Relaxed structures from a DFT study of Cu on Ga's site at the As core of the Frank partial of vacancy type in GaAs (F-43m)

They can include metastable forms and reference structures, such as a clean host or a free molecule. Learned potentials proposed many of the starting structures, and made any amorphous part.

The defect in the dipole's cell (As308CuGa307, net moment 0.2 μB), relaxed in r2SCAN:
616
Lattice="21.3215 -21.2769 -1.8854 20.0624 21.2769 1.9412 0 0 16.0337" pbc="T T T"
Ga 10.277 -3.551 -0.061
Ga 26.288 -11.039 0.03
As 26.289 -8.58 0.035
Ga 28.536 -7.615 0.008
As 33.07 -7.453 0.033
Ga 7.868 -6.607 0.043
As 28.51 -5.205 0.023
Ga 24.006 -4.542 0.041
As 7.913 -4.15 0.035
Ga 30.555 -3.882 0.036
Ga 3.365 -2.949 0.034
As 24.1 -2.108 0.037
Ga 29.54 -1.698 0.039
Ga 26.365 -1.221 0.021
As 19.113 -18.345 0.094
Ga 21.505 -17.587 0.096
As 21.59 -15.122 0.075
Ga 23.95 -14.346 0.06
Ga 16.951 -14.105 0.079
As 23.972 -11.879 0.052
As 17.002 -11.639 0.071
Ga 19.35 -10.952 0.066
Ga 12.432 -10.4 0.077
As 19.378 -8.501 0.062
As 12.441 -7.946 0.087
Ga 21.7 -7.756 0.052
Ga 14.811 -7.386 0.057
Ga 35.275 -6.26 0.052
As 21.706 -5.31 0.052
As 14.837 -4.955 0.055
Ga 17.184 -4.329 0.064
As 35.282 -3.734 0.051
Ga 37.643 -2.851 0.057
As 17.239 -1.909 0.083
Ga 19.554 -1.172 0.064
Ga 12.623 -0.623 0.066
As 3.519 -0.469 0.053
As 37.714 -0.356 0.052
Ga 14.947 2.107 0.21
As 12.598 1.728 0.839
Ga 9.463 7.577 1.797
As 7.217 -0.622 1.938
As 7.358 6.201 1.949
As 14.09 7.652 1.924
As 9.531 10.037 1.879
Ga 11.682 11.333 1.914
Ga 27.46 -14.281 2.038
As 27.472 -11.779 2.047
Ga 29.685 -10.622 2.019
As 29.759 -8.157 2.034
Ga 25.149 -7.767 2.04
Ga 31.891 -6.787 2.042
As 25.148 -5.315 2.042
As 11.311 -4.468 2.049
Ga 27.407 -4.388 2.026
As 31.888 -4.273 2.041
As 4.515 -3.833 2.034
Ga 6.896 -3.095 2.036
Ga 34.058 -2.934 2.049
As 27.724 -1.957 2.029
Ga 22.993 -1.245 2.045
As 34.068 -0.306 2.043
Ga 4.878 0.284 2.039
Ga 31.878 0.992 2.031
As 22.986 1.182 2.042
Ga 25.294 1.956 2.03
As 4.994 2.804 2.013
As 32.159 3.475 2.022
Ga 7.406 3.617 1.98
Ga 34.546 4.029 2.025
As 25.3 4.364 2.021
As 18.531 4.524 2.04
Ga 27.648 4.93 2.019
Ga 20.82 5.307 2.023
As 34.654 6.517 2.014
As 27.724 7.364 2.004
As 20.843 7.745 1.992
Ga 30.106 7.867 2.008
Ga 23.159 8.486 1.995
Ga 16.333 8.584 1.962
As 30.123 10.324 1.999
As 23.187 10.928 1.982
As 16.305 11.026 1.95
Ga 25.528 11.615 1.988
Ga 18.611 11.869 1.964
As 25.567 14.058 1.979
As 18.638 14.323 1.956
Ga 20.98 15.108 1.967
As 21.051 17.566 1.961
As 22.692 -18.41 2.105
Ga 17.945 -17.495 2.096
As 25.124 -15.152 2.072
As 18.067 -15.015 2.083
Ga 20.431 -14.283 2.079
As 20.481 -11.818 2.069
As 13.546 -11.337 2.071
Ga 22.818 -11.05 2.057
Ga 15.901 -10.718 2.074
As 22.84 -8.59 2.054
As 15.919 -8.267 2.072
As 8.955 -7.56 2.051
Ga 18.268 -7.624 2.067
Ga 11.304 -6.947 2.059
As 18.29 -5.187 2.068
Ga 20.605 -4.454 2.058
Ga 13.719 -4.107 2.061
As 20.685 -2.017 2.058
As 13.689 -1.712 2.051
Ga 16.067 -1.076 2.072
Ga 38.961 0.451 2.055
As 16.252 1.316 2.089
Ga 18.517 2.093 2.059
Ga 13.97 5.255 2.117
As 11.546 4.754 2.524
As 12.732 1.498 3.369
As 10.847 6.886 3.67
Ga 12.894 8.277 3.905
As 12.891 10.712 3.925
As 15.148 14.25 3.945
Ga 26.274 -11.037 4.049
As 26.28 -8.577 4.05
As 12.444 -7.934 4.039
Ga 28.511 -7.581 4.029
As 33.074 -7.469 4.044
As 28.497 -5.182 4.039
Ga 24.01 -4.544 4.048
Ga 30.554 -3.88 4.042
Ga 3.359 -2.956 4.025
Ga 29.541 -1.696 4.02
Ga 26.367 -1.226 4.044
As 3.502 -0.475 4.003
Ga 1.172 0.391 4.004
As 30.535 0.499 4.04
Ga 35.365 0.514 4.039
As 26.398 1.154 4.043
Ga 21.857 2.021 4.047
Ga 15.024 2.112 4.018
As 8.54 2.599 4.04
As 35.621 3.046 4.034
Ga 3.77 3.641 3.987
As 28.736 4.12 4.043
As 21.911 4.455 4.035
Ga 31.126 4.479 4.038
Ga 24.219 5.197 4.04
Ga 17.423 5.348 4.041
As 31.211 6.938 4.018
Ga 33.579 7.48 4.02
As 24.27 7.626 4
As 17.436 7.781 3.986
Ga 26.612 8.282 3.987
Ga 19.732 8.59 3.997
As 26.641 10.715 3.986
As 19.747 11.036 3.975
Ga 29.017 11.26 3.999
Ga 15.13 11.773 3.953
Ga 22.074 11.802 3.983
As 22.122 14.256 3.973
Ga 24.476 14.98 3.982
Ga 17.468 15.131 3.957
As 17.505 17.599 3.951
Ga 19.878 18.4 3.959
As 19.977 20.876 3.952
As 19.114 -18.346 4.105
Ga 21.505 -17.589 4.108
As 21.586 -15.124 4.089
Ga 23.943 -14.348 4.077
Ga 16.949 -14.11 4.084
As 23.963 -11.881 4.066
As 17.002 -11.644 4.075
Ga 19.35 -10.954 4.073
Ga 12.437 -10.388 4.059
As 19.379 -8.503 4.069
Ga 21.702 -7.758 4.059
Ga 14.81 -7.369 4.081
Ga 7.859 -6.623 4.056
Ga 35.276 -6.264 4.059
As 21.709 -5.312 4.059
As 14.832 -4.932 4.085
Ga 17.183 -4.324 4.072
As 7.895 -4.157 4.053
As 35.281 -3.736 4.051
Ga 37.641 -2.851 4.065
As 24.102 -2.11 4.051
As 17.238 -1.904 4.058
Ga 19.553 -1.166 4.051
Ga 12.686 -0.791 4.117
As 37.712 -0.355 4.056
Ga 8.184 0.085 4.102
As 19.558 1.265 4.089
As 15.16 4.508 4.077
Ga 10.264 -3.638 4.165
Ga 11.004 3.086 4.23
As 10.331 -1.22 4.803
Ga 28.614 1.83 4.799
Ga 9.555 7.318 5.792
As 9.598 9.873 5.837
As 7.346 6.144 5.905
As 13.992 7.529 5.941
Ga 11.682 11.307 5.926
As 27.488 -11.805 6.04
Ga 29.714 -10.67 5.959
As 29.772 -8.189 6.005
Ga 31.89 -6.785 6.04
Ga 27.405 -4.38 6.046
As 31.888 -4.268 6.047
As 4.471 -3.849 6.042
As 27.743 -1.952 6.045
Ga 4.665 0.326 6.037
Ga 31.936 0.871 6.041
As 22.941 1.17 6.048
Ga 25.221 1.916 6.036
As 4.957 2.813 6.004
As 32.156 3.412 6.031
Ga 7.382 3.59 6.01
Ga 34.531 4.019 6.036
As 25.34 4.345 6.027
Ga 27.672 5.065 6.024
Ga 20.803 5.296 6.039
As 34.652 6.508 6.027
As 27.71 7.462 6.012
As 20.855 7.737 5.998
Ga 30.108 7.887 6.015
Ga 16.248 8.518 5.981
Ga 23.167 8.486 6.002
As 30.131 10.339 6.006
As 23.188 10.926 5.989
As 16.282 10.981 5.963
Ga 25.533 11.593 5.996
Ga 18.59 11.846 5.975
As 25.562 14.042 5.989
As 18.627 14.307 5.965
Ga 20.971 15.099 5.972
As 21.045 17.559 5.965
As 22.699 -18.41 6.12
Ga 17.943 -17.494 6.105
As 25.141 -15.154 6.08
As 18.063 -15.013 6.092
Ga 20.426 -14.283 6.09
Ga 27.498 -14.316 6.052
As 20.479 -11.817 6.08
As 13.537 -11.317 6.076
Ga 22.813 -11.047 6.07
Ga 15.899 -10.732 6.079
As 22.839 -8.587 6.066
As 15.922 -8.286 6.073
Ga 25.145 -7.76 6.052
As 8.971 -7.572 6.058
Ga 18.267 -7.629 6.073
Ga 11.357 -7.09 6.073
As 25.147 -5.31 6.054
As 18.287 -5.194 6.073
As 11.407 -4.665 6.073
Ga 20.601 -4.46 6.063
Ga 13.74 -4.009 6.093
Ga 6.84 -3.167 6.061
Ga 34.073 -2.95 6.056
As 20.658 -2.026 6.063
As 13.847 -1.566 6.125
Ga 22.97 -1.256 6.051
Ga 16.195 -1.032 6.079
As 6.924 -0.639 6.095
As 34.129 -0.336 6.051
Ga 38.964 0.449 6.064
As 16.049 1.372 6.125
Ga 18.381 2.11 6.076
As 18.502 4.536 6.066
Ga 13.893 5.078 6.067
As 12.085 3.462 6.364
As 10.378 -1.194 7.335
Ga 28.613 1.831 7.273
As 10.703 6.856 7.852
Ga 12.824 8.197 7.939
As 12.873 10.662 7.936
Ga 26.287 -11.04 8.046
Ga 28.536 -7.615 8.023
As 28.51 -5.206 8.039
As 7.914 -4.172 8.049
Ga 10.277 -3.621 7.978
Ga 3.359 -2.957 8.05
Ga 26.364 -1.221 8.036
Ga 8.329 0.195 7.974
Ga 1.165 0.393 8.042
As 30.532 0.499 8.039
As 26.398 1.158 8.032
As 19.564 1.26 8.049
As 35.621 3.043 8.041
Ga 3.781 3.643 8.011
As 28.735 4.125 8.012
As 21.918 4.453 8.038
Ga 31.126 4.481 8.018
Ga 24.223 5.195 8.013
As 31.211 6.939 8.018
Ga 33.574 7.494 8.024
As 24.268 7.624 8.012
As 17.445 7.78 7.982
Ga 26.609 8.278 8.032
Ga 19.739 8.587 7.992
As 26.638 10.708 8.012
As 19.748 11.033 7.981
Ga 29.011 11.253 8.009
Ga 15.109 11.757 7.958
Ga 22.073 11.797 7.99
As 15.142 14.243 7.953
As 22.112 14.249 7.981
Ga 24.462 14.962 7.987
Ga 17.464 15.128 7.965
As 17.505 17.599 7.958
Ga 19.882 18.402 7.967
As 19.994 20.879 7.963
As 19.113 -18.346 8.112
Ga 21.505 -17.587 8.118
As 21.588 -15.122 8.094
Ga 23.948 -14.346 8.083
Ga 16.95 -14.105 8.096
As 23.971 -11.88 8.07
As 17.002 -11.639 8.087
Ga 19.349 -10.953 8.083
Ga 12.431 -10.404 8.092
As 26.289 -8.581 8.05
As 19.378 -8.501 8.078
As 12.446 -7.952 8.101
Ga 21.7 -7.756 8.069
As 33.07 -7.456 8.05
Ga 14.814 -7.391 8.072
Ga 7.867 -6.637 8.06
Ga 35.275 -6.262 8.069
As 21.706 -5.31 8.068
As 14.845 -4.96 8.07
Ga 24.005 -4.541 8.057
Ga 17.189 -4.328 8.079
Ga 30.555 -3.883 8.052
As 35.281 -3.736 8.068
Ga 37.642 -2.852 8.074
As 24.1 -2.107 8.053
As 17.243 -1.908 8.097
Ga 29.54 -1.698 8.054
Ga 19.557 -1.171 8.079
Ga 12.693 -0.603 8.099
As 3.496 -0.473 8.07
As 37.713 -0.356 8.071
Ga 35.365 0.512 8.065
Ga 21.86 2.019 8.053
As 8.582 2.818 8.054
As 15.106 4.52 8.113
Ga 17.381 5.35 8.077
Ga 14.951 2.114 8.229
Ga 10.711 4.338 8.168
As 12.6 1.729 8.881
Ga 9.471 7.563 9.812
As 14.091 7.655 9.942
As 9.533 10.026 9.895
Ga 11.683 11.329 9.931
Ga 29.684 -10.623 10.032
As 29.758 -8.158 10.049
Ga 27.406 -4.388 10.042
As 27.724 -1.957 10.046
Ga 4.823 0.306 10.048
Ga 31.877 0.992 10.048
Ga 25.294 1.956 10.046
As 4.978 2.811 10.036
As 32.158 3.475 10.039
Ga 34.545 4.029 10.042
As 25.299 4.363 10.037
Ga 27.646 4.93 10.035
Ga 20.82 5.307 10.04
As 7.362 6.18 9.962
As 34.654 6.516 10.03
As 27.724 7.362 10.021
As 20.843 7.745 10.009
Ga 30.104 7.866 10.024
Ga 23.158 8.485 10.012
Ga 16.335 8.585 9.98
As 30.124 10.321 10.014
As 23.187 10.926 9.999
As 16.306 11.026 9.967
Ga 25.527 11.609 10.005
Ga 18.612 11.868 9.981
As 25.563 14.053 9.995
As 18.637 14.323 9.973
Ga 20.979 15.106 9.984
As 21.047 17.564 9.978
As 22.696 -18.412 10.127
Ga 17.945 -17.495 10.114
As 25.127 -15.156 10.091
As 18.066 -15.015 10.1
Ga 20.43 -14.283 10.099
Ga 27.464 -14.287 10.057
As 20.481 -11.818 10.087
As 27.473 -11.783 10.058
As 13.547 -11.338 10.087
Ga 22.817 -11.05 10.076
Ga 15.901 -10.719 10.09
As 22.84 -8.59 10.071
As 15.921 -8.269 10.088
Ga 25.148 -7.766 10.056
As 8.959 -7.569 10.071
Ga 18.269 -7.624 10.083
Ga 11.309 -6.965 10.075
Ga 31.89 -6.787 10.057
As 25.147 -5.315 10.058
As 18.292 -5.187 10.085
As 11.324 -4.488 10.078
Ga 20.606 -4.454 10.074
As 31.887 -4.273 10.058
Ga 13.73 -4.118 10.075
As 4.509 -3.836 10.052
Ga 6.901 -3.165 10.056
Ga 34.058 -2.934 10.066
As 20.686 -2.017 10.074
As 13.709 -1.724 10.077
Ga 22.993 -1.246 10.061
Ga 16.08 -1.077 10.09
As 7.177 -0.654 10.055
As 34.068 -0.306 10.06
Ga 38.958 0.451 10.075
As 22.987 1.181 10.058
As 16.254 1.316 10.106
Ga 18.519 2.094 10.075
Ga 7.388 3.594 10.058
As 18.533 4.524 10.058
Ga 13.986 5.259 10.141
As 11.565 4.739 10.56
As 12.746 1.49 11.399
As 10.848 6.879 11.69
Ga 12.894 8.276 11.924
As 12.891 10.711 11.943
Ga 28.511 -7.581 12.044
Ga 29.538 -1.696 12.036
As 3.518 -0.479 12.033
Ga 1.18 0.391 12.024
Ga 15.035 2.113 12.04
Ga 3.776 3.637 12.033
As 31.211 6.937 12.034
Ga 33.578 7.479 12.037
As 24.27 7.625 12.017
As 17.437 7.781 12.004
Ga 26.611 8.28 12.003
Ga 19.732 8.59 12.014
As 26.641 10.712 12.003
As 19.748 11.037 11.993
Ga 29.017 11.253 12.015
Ga 15.13 11.773 11.97
Ga 22.075 11.801 12
As 15.148 14.25 11.962
As 22.121 14.255 11.991
Ga 24.477 14.972 12.002
Ga 17.468 15.13 11.975
As 17.505 17.599 11.968
Ga 19.877 18.399 11.978
As 19.975 20.875 11.975
As 19.115 -18.346 12.122
Ga 21.508 -17.591 12.13
As 21.588 -15.125 12.106
Ga 23.947 -14.35 12.098
Ga 16.949 -14.11 12.102
As 23.964 -11.882 12.083
As 17.002 -11.644 12.093
Ga 19.35 -10.954 12.091
Ga 26.275 -11.038 12.063
Ga 12.438 -10.392 12.075
As 26.279 -8.577 12.064
As 19.379 -8.503 12.086
As 12.446 -7.94 12.059
Ga 21.703 -7.758 12.076
As 33.074 -7.466 12.061
Ga 14.811 -7.372 12.098
Ga 7.861 -6.63 12.075
Ga 35.276 -6.263 12.075
As 21.709 -5.312 12.077
As 28.495 -5.182 12.055
As 14.835 -4.936 12.105
Ga 24.01 -4.544 12.065
Ga 17.185 -4.326 12.089
As 7.901 -4.167 12.084
Ga 30.553 -3.881 12.059
As 35.281 -3.736 12.068
Ga 3.364 -2.959 12.052
Ga 37.642 -2.851 12.082
As 24.101 -2.11 12.068
As 17.243 -1.906 12.078
Ga 19.556 -1.166 12.069
Ga 26.366 -1.226 12.061
Ga 12.693 -0.806 12.132
As 37.712 -0.354 12.075
As 30.534 0.498 12.057
Ga 35.364 0.514 12.057
As 26.398 1.154 12.06
As 19.56 1.264 12.105
Ga 21.858 2.021 12.063
As 8.554 2.593 12.087
As 35.621 3.046 12.051
As 28.735 4.119 12.059
As 15.164 4.508 12.104
As 21.911 4.455 12.051
Ga 31.125 4.479 12.055
Ga 24.219 5.196 12.057
Ga 17.426 5.348 12.061
Ga 10.27 -3.642 12.181
Ga 8.237 0.077 12.212
Ga 11.019 3.069 12.268
As 10.36 -1.242 12.819
Ga 28.613 1.829 12.816
Ga 9.549 7.329 13.812
As 7.349 6.151 13.92
As 9.597 9.881 13.853
Ga 11.681 11.31 13.943
Ga 29.712 -10.664 13.976
As 29.771 -8.184 14.021
As 4.987 2.802 14.031
As 32.155 3.412 14.047
As 25.34 4.345 14.043
Ga 27.672 5.065 14.04
As 34.652 6.508 14.044
As 13.994 7.532 13.96
As 27.71 7.461 14.028
As 20.855 7.737 14.015
Ga 30.109 7.886 14.032
Ga 16.249 8.521 13.998
Ga 23.167 8.486 14.018
As 30.131 10.338 14.024
As 23.188 10.925 14.007
As 16.282 10.983 13.98
Ga 25.533 11.592 14.013
Ga 18.591 11.847 13.992
As 25.563 14.04 14.009
As 18.628 14.308 13.982
Ga 20.972 15.099 13.991
As 21.048 17.56 13.982
As 22.706 -18.411 14.136
Ga 17.943 -17.494 14.122
As 25.147 -15.159 14.096
As 18.064 -15.013 14.109
Ga 20.427 -14.283 14.106
Ga 27.5 -14.306 14.068
As 20.479 -11.817 14.096
As 27.487 -11.798 14.055
As 13.536 -11.317 14.095
Ga 22.814 -11.047 14.086
Ga 15.9 -10.731 14.096
As 22.839 -8.587 14.082
As 15.921 -8.286 14.092
Ga 25.146 -7.762 14.069
As 8.97 -7.569 14.081
Ga 18.267 -7.629 14.091
Ga 11.357 -7.087 14.089
Ga 31.889 -6.783 14.056
As 25.147 -5.311 14.071
As 18.286 -5.194 14.092
As 11.402 -4.666 14.096
Ga 20.601 -4.46 14.08
Ga 27.405 -4.38 14.062
As 31.888 -4.266 14.064
Ga 13.733 -4.009 14.106
As 4.478 -3.85 14.062
Ga 6.843 -3.124 14.076
Ga 34.073 -2.949 14.073
As 20.658 -2.026 14.081
As 27.743 -1.953 14.062
As 13.845 -1.567 14.146
Ga 22.97 -1.257 14.069
Ga 16.192 -1.038 14.098
As 34.128 -0.336 14.069
Ga 4.739 0.302 14.062
Ga 38.969 0.45 14.081
Ga 31.936 0.871 14.058
As 22.942 1.17 14.065
As 16.054 1.367 14.145
Ga 25.221 1.916 14.053
Ga 18.384 2.108 14.092
Ga 7.421 3.597 14.089
Ga 34.531 4.019 14.053
As 18.504 4.535 14.085
Ga 13.889 5.082 14.089
Ga 20.804 5.295 14.056
As 6.995 -0.638 14.19
As 12.062 3.498 14.408
Ga 28.614 1.831 15.289
As 10.295 -1.136 15.355
As 10.701 6.872 15.87
Cu 8.376 0.24 15.989
As 26.398 1.159 16.049
Ga 3.795 3.633 16.028
As 28.735 4.126 16.028
Ga 31.127 4.48 16.036
Ga 24.225 5.196 16.03
As 31.211 6.939 16.035
Ga 33.575 7.494 16.042
As 24.268 7.625 16.029
As 17.444 7.779 15.999
Ga 12.823 8.201 15.956
Ga 26.61 8.279 16.049
Ga 19.738 8.587 16.008
As 12.873 10.667 15.953
As 26.638 10.71 16.029
As 19.747 11.032 15.998
Ga 29.012 11.256 16.027
Ga 15.109 11.759 15.975
Ga 22.073 11.797 16.007
As 15.142 14.245 15.97
As 22.112 14.248 15.999
Ga 24.463 14.967 16.007
Ga 17.465 15.129 15.982
As 17.507 17.6 15.975
Ga 19.885 18.402 15.985
As 20.002 20.879 15.981
Ga 1.186 0.391 16.058
As 30.532 0.5 16.057
Ga 35.366 0.512 16.081
As 19.563 1.259 16.067
Ga 21.86 2.018 16.07
As 8.625 2.764 16.087
As 35.621 3.043 16.058
As 15.104 4.514 16.131
As 21.919 4.453 16.055
Ga 17.378 5.349 16.092
Ga 10.609 4.358 16.17
